Computed values

Crystal, Space group, Method, Remark, Result
orthorhombic CdPdSc2Zn2, "Amm2, No. 38", PET-OMAD-S (machine-learned potential), -, G_Hill 42.40 GPa; Hill Young's modulus EH 111.3 GPa; ω_max(Γ) of the simulation cell 277.9 cm^-1
tetragonal Bi3Ca2K5, "I4/mmm, No. 139", PBE, doubtful, G_Hill 9.93 GPa; Hill Young's modulus EH 24.58 GPa; C11 29.86 GPa; C12 10.33 GPa; C13 9.14 GPa; C33 24.31 GPa
monoclinic FePtSi2, "P21, No. 4", PET-OMat-S (machine-learned potential), -, G_Hill 58.47 GPa; Hill Young's modulus EH 159.6 GPa; Poisson's ratio νH in the Hill approximation 0.365; longitudinal acoustic velocity (polycrystalline average) 5.223 km s⁻¹; transverse sound velocity vt of the polycrystalline aggregate 2.409 km s⁻¹; θD from the mean sound velocity 346.7 K
monoclinic Cd4Mg4Se3Te5, "Pm, No. 6", PET-OMat-S (machine-learned potential), -, G_Hill 13.52 GPa; Hill Young's modulus EH 36.21 GPa; ω_max(Γ) of the simulation cell 273.9 cm^-1; Poisson's ratio νH in the Hill approximation 0.340; longitudinal acoustic velocity (polycrystalline average) 3.508 km s⁻¹; transverse sound velocity vt of the polycrystalline aggregate 1.729 km s⁻¹
orthorhombic Mg2O5Zn3, "Imm2, No. 44", PBE, -, G_Hill 42.94 GPa; Hill Young's modulus EH 115.4 GPa; Poisson's ratio νH in the Hill approximation 0.343
monoclinic Cd5S4Se2Te2Zn3, "Cm, No. 8", PET-MAD-S 1.6 (machine-learned potential), -, G_Hill 19.08 GPa; Hill Young's modulus EH 51.16 GPa; ω_max(Γ) of the simulation cell 289.2 cm^-1; mixing enthalpy with respect to Pm Cd4S2SeTe and Pm Zn4S2SeTe 7.470 meV atom⁻¹; Poisson's ratio νH in the Hill approximation 0.340; longitudinal acoustic velocity (polycrystalline average) 3.906 km s⁻¹
orthorhombic La2OSSe, "Pmn21, No. 31", SevenNet-l3i5 (machine-learned potential), -, G_Hill 21.56 GPa; Hill Young's modulus EH 57.79 GPa; ω_max(Γ) of the simulation cell 414.1 cm^-1; mixing enthalpy with respect to Pnma La2OS2 and Pnma La2OSe2 -5.546 meV atom⁻¹; Poisson's ratio νH in the Hill approximation 0.340; longitudinal acoustic velocity (polycrystalline average) 4.019 km s⁻¹
hexagonal In2SeTe, "P63mc, No. 186", PBEsol+D3, -, G_Hill 15.37 GPa; Hill Young's modulus EH 39.74 GPa; C11 60.09 GPa; C12 21.35 GPa; C13 18.59 GPa; C33 51.42 GPa